Calculated properties

Task: estimate the PBE0-D3(BJ)/SMD//B3LYP-D4 result for Sc–O bond cleavage by HF in the scandium silicate cluster model Sc(OH)2(H2O)-OSi(OH)3 in aqueous solution (explicit solvation by 3 further H2O, 1 mol dm⁻³ etchant, mechanism in which the metal first coordinates the new ligand) (remark: this method missed its lab check; includes the metal's uptake of water; the metal may hold too few waters; forms with a further bridge, which can be much lower, were left out).
Answer: ΔG(separated reactants → reactant complex) at 25 °C -57.2 kJ/mol, Gibbs free energy of the first transition state (Sc-F bond formation) relative to the separated reactants at 25 °C -34.6 kJ/mol, ΔG(INT) relative to isolated reactants (bond unbroken, new metal-bound group other than H₂O, T = 25 °C) -81.6 kJ/mol, free energy of the second transition state (Sc–O bond breaking) relative to the isolated reactants at 25 °C -29.2 kJ/mol and G(product complex) − G(separated reactants) at 25 °C -68.8 kJ/mol

Q: What does LC-ωPBE-D3(BJ)/SMD//B3LYP-D4 give for Si-N bond breaking by H2F3⁻(aq) in SiCN modeled as a Si(CH3)(NH2)2-NHSiH3 cluster (with 3 extra explicit water molecules and 1 M etchant, via an associative route) (remark: this method missed its lab check)?
A: The ΔG(separated reactants → reactant complex) at 25 °C is -11.0 kJ/mol, the Gibbs free energy of the first transition state (Si-F bond formation) relative to the separated reactants at 25 °C is 15.7 kJ/mol, the free energy of intermediate 1 (adduct) at 25 °C with respect to the separated reactants is -34.0 kJ/mol, the G(TS2, 2 H transfers) − G(separated reactants) at 25 °C is -23.1 kJ/mol, the ΔG(IM2) relative to isolated reactants (adduct, T = 25 °C) is -44.6 kJ/mol and the G_rel of the 3rd TS (Si-F bond-forming step, T = 25 °C, zero at separated reactants) is -5.1 kJ/mol.

Q: What does PBE0-D3(BJ)/SMD//B3LYP-D4 give for the aqueous Ga(OH)2(H2O)-OGa(OH)2(H2O) + HF + H3O⁺ reaction (Ga–O cleavage, Ga2O3 cluster model) (3 extra explicit H2O, [preassociated etchant] = 1 M, via initial coordination of the entering group to the metal) (remark: this method missed its lab check; includes the metal's uptake of water; the metal may hold too few waters; forms with a further bridge, which can be much lower, were left out)?
A: The ΔG(separated reactants → reactant complex) at 25 °C is -42.9 kJ/mol, the Gibbs free energy of the first transition state (Ga-F bond formation) relative to the separated reactants at 25 °C is -20.4 kJ/mol and the G(product complex) − G(separated reactants) at 25 °C is -54.4 kJ/mol.

Q: What does PBE0-D3(BJ)/SMD//B3LYP-D4 give for the aqueous reaction of HF with Si(OH)3–NH2 (a molecular model of silicon nitride) to cleave the Si–N linkage (with 4 extra explicit water molecules and 1 M etchant, via an associative route) (remark: this method missed its lab check)?
A: The ΔG(separated reactants → reactant complex) at 25 °C is -5.8 kJ/mol, the Gibbs free energy of the first transition state (Si-F bond formation) relative to the separated reactants at 25 °C is 13.1 kJ/mol, the Gibbs free energy change for forming the intermediate adduct from the separated reactants at 25 °C is -38.5 kJ/mol, the free energy of the second transition state (Si–N bond breaking) relative to the isolated reactants at 25 °C is -18.9 kJ/mol and the G(product complex) − G(separated reactants) at 25 °C is -46.9 kJ/mol.

Q: What does PBE0-D3(BJ)/SMD//B3LYP-D4 give for the aqueous cleavage of the Si-N bond of Si(OSi(OH)3)(OH)2-NHSiH3 (a cluster model of nitride with silica on it) by F⁻ with NH4⁺ (associative reaction path, 1 M etchant as a preformed complex, 3 added explicit waters) (remark: this method missed its lab check)?
A: The ΔG(separated reactants → reactant complex) at 25 °C is -5.6 kJ/mol, the Gibbs free energy of the first transition state (Si-F bond formation) relative to the separated reactants at 25 °C is 41.4 kJ/mol, the free energy of intermediate 1 (adduct) at 25 °C with respect to the separated reactants is 12.4 kJ/mol, the ΔG of TS2 vs. separated reactants (H transfer, 25 °C) is 31.5 kJ/mol, the ΔG(IM2) relative to isolated reactants (adduct, T = 25 °C) is 10.2 kJ/mol and the G_rel of the 3rd intermediate (adduct, T = 25 °C, zero at isolated reactants) is 24.3 kJ/mol.

Q: What does ωB97M-V/C-PCM//B3LYP-D4 give for the aqueous cleavage of the Ge-Ge bond of Ge(OGeH3)(GeH3)2-GeH3 (a cluster model of germanium under its native oxide) by water (model with 3 extra explicit waters, reacting associatively in pure water) (remark: this method missed its lab check)?
A: The ΔG(separated reactants → reactant complex) at 25 °C is 27.0 kJ/mol, the free energy of intermediate 1 (adduct) at 25 °C with respect to the separated reactants is 142.3 kJ/mol, the G(TS2) − G(separated reactants) for the Ge–Ge bond-breaking step at 25 °C is 152.8 kJ/mol, the second-intermediate free energy referenced to the free reactants (bond broken, entering group bonded to the centre, 25 °C) is 150.7 kJ/mol and the G(product complex) − G(separated reactants) at 25 °C is 23.5 kJ/mol.

Task: estimate the LC-ωPBE-D3(BJ)/SMD//B3LYP-D4 result for neutral Si–N hydrolysis of SiF3-NHSiF3 (Si3N4 cluster model) in water (model with 3 extra explicit waters, reacting associatively in pure water) (remark: this method missed its lab check).
Answer: ΔG(separated reactants → reactant complex) at 25 °C 15.6 kJ/mol, Gibbs free energy of the first transition state (Si-O bond formation) relative to the separated reactants at 25 °C 26.0 kJ/mol, free energy of intermediate 1 (adduct) at 25 °C with respect to the separated reactants -16.5 kJ/mol, ΔG(IM2) relative to isolated reactants (adduct, T = 25 °C) -21.2 kJ/mol, Gibbs free energy of TS3 (2 H transfers) relative to the separated reactants at 25 °C 10.8 kJ/mol and G_rel of the 3rd intermediate (adduct, T = 25 °C, zero at isolated reactants) -9.7 kJ/mol

Task: estimate the ωB97M-V/C-PCM//B3LYP-D4 result for the aqueous cleavage of the Sn-O bond of Sn(OH)3-OZn(OH)(H2O)2 (a cluster model of an oxide of In, Ga, Zn or Sn, such as IGZO or ITO) by oxalic acid (explicit solvation by 3 further H2O, 1 mol dm⁻³ etchant, mechanism in which the metal first coordinates the new ligand) (remark: this method missed its lab check; includes the metal's uptake of water; the metal may hold too few waters; forms with a further bridge, which can be much lower, were left out).
Answer: ΔG(separated reactants → reactant complex) at 25 °C -124.3 kJ/mol, Gibbs free energy of the first transition state (Sn-O bond formation) relative to the separated reactants at 25 °C -135.7 kJ/mol, G_rel of the 1st intermediate (intact bond, new metal-bound group other than H2O, T = 25 °C, referenced to separated reactants) -160.9 kJ/mol, G(TS2) − ΣG(isolated reactants) for the Sn–O bond-forming step at 25 °C -142.1 kJ/mol, Gibbs free energy of the second intermediate (bond intact, new non-water ligand on the metal) relative to the separated reactants at 25 °C -211.5 kJ/mol and Gibbs energy of the third transition state relative to the separated reactants (Sn-O forms, Sn-O breaks and H transfer, 25 °C) -125.9 kJ/mol

Q: What does ωB97M-V/C-PCM//B3LYP-D4 give for Si–O bond cleavage in Si(OH)2F-OSiH3 (a cluster model of SiO2) by F⁻ in aqueous solution (associative path, 1 extra explicit water, 1 M etchant) (remark: this method missed its lab check; with so few waters the separated reactants lie too high, so the etchant seems too reactive)?
A: The ΔG(separated reactants → reactant complex) at 25 °C is -28.8 kJ/mol, the Gibbs free energy of the first transition state (Si-F bond formation) relative to the separated reactants at 25 °C is -11.5 kJ/mol, the Gibbs free energy change for forming the intermediate adduct from the separated reactants at 25 °C is -39.0 kJ/mol, the G(TS2) − G(separated reactants) for Si–O bond breaking with H transfer at 25 °C is 19.0 kJ/mol and the G(product complex) − G(separated reactants) at 25 °C is -29.7 kJ/mol.

Q: What does ωB97M-V/SMD//B3LYP-D4 give for the aqueous cleavage of the Si-H bond of SiH2(OH)-H by water (3 further explicit waters, in pure water, associative path) (remark: this method missed its lab check)?
A: The ΔG(separated reactants → reactant complex) at 25 °C is 11.8 kJ/mol, the Gibbs free energy change for forming the intermediate adduct from the separated reactants at 25 °C is 94.8 kJ/mol, the free energy of the second transition state (Si–H bond breaking and hydrogen transfer) with respect to the isolated reactants at 25 °C is 108.4 kJ/mol and the G(product complex) − G(separated reactants) at 25 °C is -73.5 kJ/mol.

Q: What does PBE0-D3(BJ)/SMD//B3LYP-D4 give for the aqueous cleavage of the Si-O bond of Si(OH)3-OPO(OH)2 (a cluster model of phosphosilicate glass) by two HF (associative reaction path, 1 M etchant as a preformed complex, 3 added explicit waters) (remark: this method missed its lab check)?
A: The ΔG(separated reactants → reactant complex) at 25 °C is -11.9 kJ/mol, the Gibbs free energy of the first transition state (Si-F bond formation and H transfer) relative to the separated reactants at 25 °C is 23.0 kJ/mol, the Gibbs free energy change for forming the intermediate adduct from the separated reactants at 25 °C is -18.1 kJ/mol, the free energy of the second transition state (Si–O bond breaking) relative to the isolated reactants at 25 °C is 5.2 kJ/mol and the G(product complex) − G(separated reactants) at 25 °C is -39.4 kJ/mol.

Task: estimate the ωB97M-V/C-PCM//B3LYP-D4 result for the H3PO4-assisted Si-N hydrolysis step in aqueous etching of SiCN (modeled by the Si(OH)3-NHSi(CH3)3 cluster) (with 3 extra explicit water molecules and 1 M etchant, via an associative route) (remark: this method missed its lab check).
Answer: ΔG(separated reactants → reactant complex) at 25 °C 4.5 kJ/mol, Gibbs free energy of the first transition state (Si-O bond formation) relative to the separated reactants at 25 °C 28.9 kJ/mol, free energy of intermediate 1 (adduct) at 25 °C with respect to the separated reactants 31.6 kJ/mol, ΔG(IM2) relative to isolated reactants (adduct, T = 25 °C) 18.5 kJ/mol, Gibbs free energy of TS3 (Si-N bond cleavage) relative to the separated reactants at 25 °C 30.2 kJ/mol and G(product complex) − G(separated reactants) at 25 °C -54.8 kJ/mol

Task: estimate the ωB97M-V/SMD//B3LYP-D4 result for the attack of aqueous HCl that severs the Zn–O bond of Zn(OH)(H2O)2–OGa(OH)2(H2O) (a molecular model of indium, gallium, zinc or tin oxides such as IGZO or ITO) (3 extra explicit H2O, [preassociated etchant] = 1 M, via initial coordination of the entering group to the metal) (remark: this method missed its lab check; includes the metal's uptake of water; the metal may hold too few waters; forms with a further bridge, which can be much lower, were left out).
Answer: ΔG(separated reactants → reactant complex) at 25 °C -76.1 kJ/mol

Q: What does ωB97M-V/SMD//B3LYP-D4 give for Si-Ge bond breaking by OH⁻(aq) in SiGe modeled as a Si(GeH3)(SiH3)(OH)-GeH3 cluster (with 3 extra explicit water molecules and 1 M etchant, via an associative route) (remark: this method missed its lab check)?
A: The ΔG(separated reactants → reactant complex) at 25 °C is -15.1 kJ/mol, the Gibbs free energy of the first transition state (Si-O bond formation) relative to the separated reactants at 25 °C is 42.7 kJ/mol, the free energy of intermediate 1 (adduct) at 25 °C with respect to the separated reactants is 4.0 kJ/mol, the second-intermediate free energy referenced to the free reactants (bond broken, entering group bonded to the centre, 25 °C) is -19.9 kJ/mol, the relative Gibbs energy of the third transition state (hydrogen transfer, 25 °C, separated reactants = 0) is -3.4 kJ/mol and the G(product complex) − G(separated reactants) at 25 °C is -81.3 kJ/mol.

Q: What does PBE0-D3(BJ)/SMD//B3LYP-D4 give for the aqueous cleavage of the Si-Si bond of SiF3-SiH2F (a cluster model of silicon) by HF (3 further explicit waters, etchant at 1 mol/L, associative path) (remark: this method missed its lab check)?
A: The ΔG(separated reactants → reactant complex) at 25 °C is 14.6 kJ/mol, the Gibbs energy of the first transition state relative to the separated reactants (Si-F forms, Si-O forms and H transfer, 25 °C) is 40.5 kJ/mol, the Gibbs free energy change for forming the intermediate adduct from the separated reactants at 25 °C is 28.9 kJ/mol, the G_TS2 − ΣG(isolated reactants) at 25 °C (cleavage of the Si–Si bond and transfer of H) is 99.1 kJ/mol and the G(product complex) − G(separated reactants) at 25 °C is -97.2 kJ/mol.

Q: What does ωB97M-V/C-PCM//B3LYP-D4 give for the H3PO4-aided water scission of the Si-O bond in Si(OH)2F-OH, in the aqueous phase (with 3 extra explicit water molecules and 1 M etchant, via an associative route) (remark: this method missed its lab check)?
A: The ΔG(separated reactants → reactant complex) at 25 °C is 15.1 kJ/mol, the Gibbs free energy of the first transition state (Si-O bond formation) relative to the separated reactants at 25 °C is 34.4 kJ/mol, the free energy of intermediate 1 (adduct) at 25 °C with respect to the separated reactants is 31.4 kJ/mol, the ΔG(IM2) relative to isolated reactants (adduct, T = 25 °C) is 53.1 kJ/mol, the relative Gibbs energy of the third transition state (hydrogen transfer, 25 °C, separated reactants = 0) is 62.0 kJ/mol and the G_rel of the 3rd intermediate (adduct, T = 25 °C, zero at isolated reactants) is 31.0 kJ/mol.

Q: What does LC-ωPBE-D3(BJ)/SMD//B3LYP-D4 give for the H2O2-induced oxidation in water of the Si–Ge linkage in a SiH2(GeH3)–GeH3 cluster representing SiGe (4 additional explicit water molecules, 1 M etchant, single-step oxidation) (remark: this method missed its lab check)?
A: The ΔG(separated reactants → reactant complex) at 25 °C is 23.7 kJ/mol, the ΔGTS relative to separated reactants, Si-O formation, Ge-O formation, Si-Ge scission, O-O scission and transfer of 4 H, 25 °C is 147.1 kJ/mol and the G(product complex) − G(separated reactants) at 25 °C is -396.4 kJ/mol.

Task: estimate the r2SCAN-D4/SMD//B3LYP-D4 result for Si-Si oxidation by H2SO5(aq) at Si(OH)F-Si (edge of H-passivated Si10 cage, Si(100) cluster model) (+3 explicit H2O, [preassociated etchant] = 1 M, stepwise oxidation) (remark: this method missed its lab check).
Answer: ΔG(separated reactants → reactant complex) at 25 °C 14.3 kJ/mol, Gibbs free energy of the first transition state (Si-O bond formation and H transfer) relative to the separated reactants at 25 °C 54.7 kJ/mol, Gibbs free energy change for forming the intermediate adduct from the separated reactants at 25 °C 49.7 kJ/mol, Gibbs energy at 25 °C of the second activated complex (formation of Si–O, scission of Si–Si and O–O, transfer of hydrogen) taking the separated reactants as zero 41.9 kJ/mol and G(product complex) − G(separated reactants) at 25 °C -496.4 kJ/mol

Q: What does LC-ωPBE-D3(BJ)/SMD//B3LYP-D4 give for Si-Ge bond breaking by OH⁻(aq) in SiGe modeled as a Si(GeH3)(OH)2-GeH3 cluster (with 2 extra explicit water molecules and 1 M etchant, via an associative route) (remark: this method missed its lab check)?
A: The ΔG(separated reactants → reactant complex) at 25 °C is -19.0 kJ/mol, the Gibbs free energy of the first transition state (Si-O bond formation) relative to the separated reactants at 25 °C is 34.6 kJ/mol, the free energy of intermediate 1 (adduct) at 25 °C with respect to the separated reactants is 2.8 kJ/mol, the second-intermediate free energy referenced to the free reactants (bond broken, entering group bonded to the centre, 25 °C) is -24.7 kJ/mol, the relative Gibbs energy of the third transition state (hydrogen transfer, 25 °C, separated reactants = 0) is -21.7 kJ/mol and the G(product complex) − G(separated reactants) at 25 °C is -111.6 kJ/mol.

Task: estimate the ωB97M-V/SMD//B3LYP-D4 result for the aqueous cleavage of the Si-N bond of SiF3-NHSi(NH2)3 (a cluster model of silicon nitride) by F⁻ (3 further explicit waters, etchant at 1 mol/L, associative path) (remark: this method missed its lab check).
Answer: ΔG(separated reactants → reactant complex) at 25 °C 23.5 kJ/mol, Gibbs free energy of the first transition state (Si-F bond formation) relative to the separated reactants at 25 °C 43.1 kJ/mol, free energy of intermediate 1 (adduct) at 25 °C with respect to the separated reactants -21.9 kJ/mol, G(TS2) − ΣG(isolated reactants) for the Si–O bond-forming step at 25 °C 15.5 kJ/mol, ΔG(IM2) relative to isolated reactants (adduct, T = 25 °C) 10.9 kJ/mol and relative Gibbs energy of the third transition state (hydrogen transfer, 25 °C, separated reactants = 0) 13.6 kJ/mol

Q: What does LC-ωPBE-D3(BJ)/SMD//B3LYP-D4 give for the aqueous cleavage of the B-O bond of [BF3-OSiH3]⁻ (a cluster model of borosilicate glass) by water (helped by H3PO4) (3 further explicit waters, etchant at 1 mol/L, direct path with no adduct) (remark: this method missed its lab check)?
A: The ΔG(separated reactants → reactant complex) at 25 °C is 13.5 kJ/mol, the TS Gibbs energy relative to the separated reactants at 25 °C (B-O formation, B-O rupture, H transfer) is 138.1 kJ/mol and the G(product complex) − G(separated reactants) at 25 °C is 22.5 kJ/mol.

Q: What does PBE0-D3(BJ)/SMD//B3LYP-D4 give for the OH⁻/N(CH3)4⁺-driven aqueous cleavage of the Si-N bond in the SiO_xN_y model cluster Si(OSiH3)3-NHSiH3 (associative reaction path, 1 M etchant as a preformed complex, 3 added explicit waters) (remark: this method missed its lab check)?
A: The ΔG(separated reactants → reactant complex) at 25 °C is 26.9 kJ/mol, the Gibbs free energy of the first transition state (Si-O bond formation) relative to the separated reactants at 25 °C is 42.0 kJ/mol, the Gibbs free energy change for forming the intermediate adduct from the separated reactants at 25 °C is -6.3 kJ/mol, the ΔG(TS2, Si–N cleavage + 2 H transfers) vs. separated reactants at 25 °C is 38.3 kJ/mol and the G(product complex) − G(separated reactants) at 25 °C is -44.0 kJ/mol.

Q: What does r2SCAN-D4/SMD//B3LYP-D4 give for acidic Al–N hydrolysis (cluster: AlF2(H2O)-NHAl(OH)2(H2O), model for: AlN, etchant: aq. H3O⁺) (3 extra explicit H2O, [etchant] = 1 M, hydrolysis pathway) (remark: this method missed its lab check; includes the metal's uptake of water; the metal may hold too few waters; forms with a further bridge, which can be much lower, were left out)?
A: The ΔG(separated reactants → reactant complex) at 25 °C is -37.6 kJ/mol, the activation free energy ΔG‡ for breaking the Al-N bond at 25 °C (referenced to infinitely separated reactants) is 27.1 kJ/mol and the G(product complex) − G(separated reactants) at 25 °C is -96.9 kJ/mol.

Task: estimate the ωB97M-V/C-PCM//B3LYP-D4 result for acidic Al–N hydrolysis (cluster: AlCl2(H2O)-NH2, model for: AlN, etchant: aq. H3O⁺) (3 extra explicit H2O, [etchant] = 1 M, hydrolysis pathway) (remark: this method missed its lab check; includes the metal's uptake of water; the metal may hold too few waters).
Answer: ΔG(separated reactants → reactant complex) at 25 °C -31.5 kJ/mol, transition-state Gibbs energy measured from the separated reactants, for breaking of the Al-N bond and transfer of H, 25 °C 30.4 kJ/mol and G(product complex) − G(separated reactants) at 25 °C -17.9 kJ/mol

Task: estimate the r2SCAN-D4/SMD//B3LYP-D4 result for the aqueous cleavage of the Si-O bond of Si(C2H5)(CH3)2-OSiH3 (a cluster model of a silylated oxide or low-k film) by HF2⁻ (3 further explicit waters, etchant at 1 mol/L, associative path) (remark: this method missed its lab check).
Answer: ΔG(separated reactants → reactant complex) at 25 °C 23.9 kJ/mol, Gibbs free energy of the first transition state (Si-F bond formation) relative to the separated reactants at 25 °C 89.2 kJ/mol, Gibbs free energy change for forming the intermediate adduct from the separated reactants at 25 °C 80.2 kJ/mol, G(TS2) − G(separated reactants) for Si–O bond breaking with H transfer at 25 °C 82.4 kJ/mol and G(product complex) − G(separated reactants) at 25 °C 22.6 kJ/mol

Task: estimate the ωB97M-V/C-PCM//B3LYP-D4 result for the Si(OH)3-GeH3 + OH⁻ + N(CH3)4⁺ reaction (aqueous, Si-Ge cleavage, SiGe cluster model) (associative reaction path, 1 M etchant as a preformed complex, 3 added explicit waters) (remark: this method missed its lab check).
Answer: ΔG(separated reactants → reactant complex) at 25 °C -37.6 kJ/mol, Gibbs free energy of the first transition state (Si-O bond formation) relative to the separated reactants at 25 °C 25.6 kJ/mol, free energy of intermediate 1 (adduct) at 25 °C with respect to the separated reactants -11.1 kJ/mol, free energy of the second transition state (Si–Ge bond breaking) relative to the isolated reactants at 25 °C -7.9 kJ/mol, second-intermediate free energy referenced to the free reactants (bond broken, entering group bonded to the centre, 25 °C) -69.0 kJ/mol and relative Gibbs energy of the third transition state (hydrogen transfer, 25 °C, separated reactants = 0) -49.4 kJ/mol

Q: What does ωB97M-V/SMD//B3LYP-D4 give for the aqueous cleavage of the Si-Si bond of SiF3-Si(SiH3)(GeH3)2 (a cluster model of SiGe) by HF2⁻ (3 further explicit waters, etchant at 1 mol/L, associative path) (remark: this method missed its lab check)?
A: The ΔG(separated reactants → reactant complex) at 25 °C is 17.6 kJ/mol, the Gibbs free energy of the first transition state (Si-F bond formation) relative to the separated reactants at 25 °C is 18.2 kJ/mol, the free energy of intermediate 1 (adduct) at 25 °C with respect to the separated reactants is -14.0 kJ/mol, the Gibbs free energy of TS2 (Si–F bond formation with H transfer) relative to the separated reactants at 25 °C is 3.1 kJ/mol, the ΔG(IM2) relative to isolated reactants (adduct, T = 25 °C) is -13.8 kJ/mol and the INT3 free energy at 25 °C referenced to infinitely separated reactants (after bond scission, with a new group on the reaction center) is -4.9 kJ/mol.

Q: What does ωB97M-V/C-PCM//B3LYP-D4 give for the aqueous cleavage of the Si-N bond of Si(OSi(OH)3)(OH)2-NHSiH3 (a cluster model of nitride with silica on it) by H3PO4 with H3O⁺ (associative reaction path, 1 M etchant as a preformed complex, 3 added explicit waters) (remark: this method missed its lab check)?
A: The ΔG(separated reactants → reactant complex) at 25 °C is 25.2 kJ/mol, the Gibbs free energy of the first transition state (Si-O bond formation) relative to the separated reactants at 25 °C is 30.1 kJ/mol, the Gibbs free energy change for forming the intermediate adduct from the separated reactants at 25 °C is 3.4 kJ/mol, the free energy of the second transition state (Si–N bond breaking) relative to the isolated reactants at 25 °C is 13.3 kJ/mol and the G(product complex) − G(separated reactants) at 25 °C is -51.5 kJ/mol.

Task: estimate the LC-ωPBE-D3(BJ)/SMD//B3LYP-D4 result for the aqueous cleavage of the Hf-N bond of HfF3-NH2 (a cluster model of the oxidised surface of a nitride of Hf) by H2O2 (keeping its O-O bond) (3 further explicit waters, etchant at 1 mol/L, a path on which the metal first binds the new group) (remark: this method missed its lab check; includes the metal's uptake of water; the metal may hold too few waters).
Answer: ΔG(separated reactants → reactant complex) at 25 °C -149.2 kJ/mol, Gibbs free energy of the first transition state (Hf-O bond formation) relative to the separated reactants at 25 °C -123.8 kJ/mol, G_rel of the 1st intermediate (intact bond, new metal-bound group other than H2O, T = 25 °C, referenced to separated reactants) -135.9 kJ/mol, G(TS2, 3 H transfers) − G(separated reactants) at 25 °C -124.7 kJ/mol, Gibbs free energy of the second intermediate (bond intact, new non-water ligand on the metal) relative to the separated reactants at 25 °C -160.1 kJ/mol and ΔG‡ for Hf-N cleavage with H transfer via TS3 measured from the separated reactants at 25 °C -110.2 kJ/mol

Task: estimate the PBE0-D3(BJ)/SMD//B3LYP-D4 result for H2O attack on the Si–Si bond of the silicon model cluster SiF3–SiF3 in aqueous solution (model with 3 extra explicit waters, reacting associatively in pure water) (remark: this method missed its lab check).
Answer: ΔG(separated reactants → reactant complex) at 25 °C -0.5 kJ/mol, Gibbs energy of the first transition state relative to the separated reactants (2 Si-O bonds form, 25 °C) 3.6 kJ/mol, free energy of intermediate 1 (adduct) at 25 °C with respect to the separated reactants -22.8 kJ/mol, G(TS2) − G(separated reactants) for Si–O bond breaking with H transfer at 25 °C -5.0 kJ/mol, ΔG(IM2) relative to isolated reactants (adduct, T = 25 °C) -27.3 kJ/mol and ΔG(TS3) vs. separated reactants, Si–Si bond breaking, T = 25 °C 30.4 kJ/mol

Q: What does r2SCAN-D4/SMD//B3LYP-D4 give for aqueous Si–H bond cleavage in SiF3-H by H2O with the assistance of NH3 (with 3 extra explicit water molecules and 1 M etchant, via an associative route) (remark: this method missed its lab check)?
A: The ΔG(separated reactants → reactant complex) at 25 °C is 31.2 kJ/mol, the free energy of intermediate 1 (adduct) at 25 °C with respect to the separated reactants is -46.6 kJ/mol, the G(TS2) − ΣG(isolated reactants) for the Si–O bond-forming step at 25 °C is -9.2 kJ/mol, the ΔG(IM2) relative to isolated reactants (adduct, T = 25 °C) is -13.1 kJ/mol, the Gibbs energy of the third transition state relative to the separated reactants (Si-H breaks and 3 H transfers, 25 °C) is 23.9 kJ/mol and the G(product complex) − G(separated reactants) at 25 °C is -132.8 kJ/mol.

Task: estimate the ωB97M-V/C-PCM//B3LYP-D4 result for the Si–O bond-breaking reaction of the OH⁻ anion with the silylated oxide or low-κ film model cluster SiH(CH3)2-OSiH3 in water (with 3 extra explicit water molecules and 1 M etchant, via an associative route) (remark: this method missed its lab check).
Answer: ΔG(separated reactants → reactant complex) at 25 °C 47.4 kJ/mol, Gibbs free energy of the first transition state (Si-O bond formation) relative to the separated reactants at 25 °C 53.8 kJ/mol, Gibbs free energy change for forming the intermediate adduct from the separated reactants at 25 °C 37.0 kJ/mol, free energy of the second transition state (Si–O bond breaking) relative to the isolated reactants at 25 °C 47.1 kJ/mol and G(product complex) − G(separated reactants) at 25 °C 4.3 kJ/mol